DFT results

With TASK on r2SCAN+rVV10 geometries, we obtain for a shorted capacitor of polar (Pca21) Hf0.5Zr0.5O2 (001) between Ti-ended TiN(111) electrodes (8 cation planes thick, ordered alloy, rock-salt TiN strained to fit the film, abrupt single-domain model, polarization counted from cubic fluorite, with W in place of the metal of the electrode's first plane at its top interface, at the bottom electrode) (remark: the same calculation in r2SCAN+rVV10 missed its lab check; includes any change in the interface's bonding) a Φn(P away from electrode) − Φn(P toward electrode) of 0.71 eV.